First-principles data

When anti-bixbyite beryllium nitride is calculated with r2SCAN meta-GGA, the density ρ is 2.74 g/cm³, the energy above the convex hull of competing phases is -1212 meV/atom and the cohesive energy of the solid is 5.41 eV per atom. In the lab, it shows a density of 2.71 g/cm³ (printed as specific gravity). When alpha-VO(SO4) [P4/n] is calculated with r2SCAN+rVV10, the density ρ is 3.62 g/cm³, the energy above the convex hull of competing phases is 11 meV/atom and the cohesive energy of the solid is 5.14 eV per atom. Measurements on it find a density of 3.36 g/cm³ (α, powder, X-ray density). When InAlO3 [C2/m, No. 12] is calculated with HSE06 hybrid DFT, the N_v*K* (electrons, HSE06) is 1, the m_e* (HSE06, lightest direction) is 0.31 mₑ, the HSE06 electron effective mass along the heaviest direction is 0.35 mₑ, the assured electron complexity factor (HSE06) is 1, the assured electron DOS mass m_de calculated with the HSE06 hybrid functional is 0.32 mₑ and the HSE06 minimum same-k energy spacing from the lowest conduction band to the next near the conduction band minimum (up to 5 eV) is 3.34 eV. We ran r2SCAN meta-GGA on the (210) surface of CoN [P42/mnm] and found that its surface energy σ is 1.42 J/m². We ran r2SCAN meta-GGA on BeAl2SiN4 [Pmn2_1, No. 31] and found that its splitting between the lowest and next conduction bands at the conduction band minimum is 0.55 eV, its smallest separation ΔE_min to the next band for near-edge hole states is 0.01 eV, its effective hole mass m_h* along the direction of smallest mass is 0.53 mₑ, its highest hole effective mass in any crystal direction is 3.34 mₑ, its abs(E_v↑ − E_v↓) is 0.00 eV and its energy separation between the highest and second-highest valence bands at the VBM k-point is 0.10 eV. We ran r2SCAN meta-GGA on CdZnSi2P4 [Pc, No. 7] and found that its formation energy per atom is -0.33 eV per atom. When a (110)-oriented surface of CdSiSb2 [I-42d, No. 122] is calculated with the study of adsorption in HSE06 (starting from r2SCAN's structures), the HSE06 adsorption energy of O is -0.19 eV, the HSE06 adsorption energy of S is -0.44 eV and the HSE06 adsorption energy difference ΔE_O* − ΔE_S* is 0.26 eV. We ran r2SCAN meta-GGA on Ac2NiPdIn [Pmc2_1, No. 26] and found that its density ρ is 9.37 g/cm³, its energy above the convex hull of competing phases is 26 meV/atom, its cohesive energy of the solid is 4.23 eV per atom and its D(E_F) is 0.65 per eV per atom.